SrRhGa3 (space group I4mm), neutral Ga vacancy (5-fold site), 25-atom cell, from the pure elements
functional: r2SCAN
formation energy: 1.59 eV

GaIn2Mg3(010) (space group Cmmm, #65), 13.6 Å film
functional: HSEsol
work function: 3.95 eV